* CsLiCl2 [P4/nmm]: r2SCAN meta-GGA energy of formation -2.2 eV/atom
* CaMnSi [P4/nmm, No. 129]: r2SCAN meta-GGA energy of formation -0.5 eV/atom
* MnSbO [P4/nmm]: r²SCAN+rVV10 energy of formation -1.1 eV/atom
* HfLi2O3 [C2/m, No. 12]: r2SCAN meta-GGA energy of formation -3.0 eV/atom; vs measured: HfLi2O3 (monoclinic, C2/c): formation enthalpy -1774 kJ/mol (298 K)
* GaMn2NaO4 [I-42m, No. 121]: r²SCAN+U energy of formation -2.0 eV/atom
* cubic AlLaO3 [Pm-3m, No. 221]: r2SCAN meta-GGA energy of formation -3.6 eV/atom; vs measured: AlLaO3 (perovskite, R-3c): formation enthalpy -1801.6 kJ/mol, or -3.7345 eV/atom (298 K)
* wurtzite MnO [P63mc, No. 186]: r²SCAN+U energy of formation -2.0 eV/atom; vs measured: MnO (cubic, Fm-3m): formation enthalpy -385 kJ/mol (298 K)
* Br2Co15La2 [P-3, No. 147]: DFT (PBE) energy of formation -0.3 eV/atom
* FLi [P63/mmc, No. 194]: r2SCAN meta-GGA energy of formation -3.1 eV/atom; vs measured: FLi (NaCl type, Fm-3m): formation enthalpy -147.1 kcal/mol (298 K)
* KMnTe2 [I-4m2]: r2SCAN meta-GGA energy of formation -0.7 eV/atom
* Fe2O6Te [P42/mnm, No. 136]: r²SCAN+U energy of formation -1.5 eV/atom
* B2O5Sr2 [P4/nbm, No. 125]: r2SCAN meta-GGA energy of formation -3.0 eV/atom
* KCo2S2 [I4/mmm]: r2SCAN meta-GGA energy of formation -0.7 eV/atom
* AlBa2F7 [P4/nmm, No. 129]: r2SCAN meta-GGA energy of formation -4.1 eV/atom
* MnPdTe [F-43m]: r2SCAN meta-GGA energy of formation -0.5 eV/atom
* Co5Fe2Li3Se10 [P-4m2, No. 115]: r2SCAN meta-GGA energy of formation -0.5 eV/atom
* Cs2Mn3Te4 [Ibam, No. 72]: r2SCAN meta-GGA energy of formation -1.0 eV/atom
* As2FeLiSr [P3m1, No. 156]: r2SCAN meta-GGA energy of formation -0.7 eV/atom
* Cl5Mg4N [C2/c, No. 15]: r²SCAN+U energy of formation -1.7 eV/atom
* Al3Co2Mn5 [P4/mmm, No. 123]: r2SCAN meta-GGA energy of formation -0.3 eV/atom
* BiFeO3 [P4mm, No. 99]: r²SCAN+U energy of formation -1.5 eV/atom
* B2 AlNi [Pm-3m, No. 221]: r2SCAN meta-GGA energy of formation -0.7 eV/atom; vs measured: formation enthalpy -117.6 kJ/mol (298 K)
* CoLaMnO6 [P312, No. 149]: r²SCAN+U energy of formation -2.0 eV/atom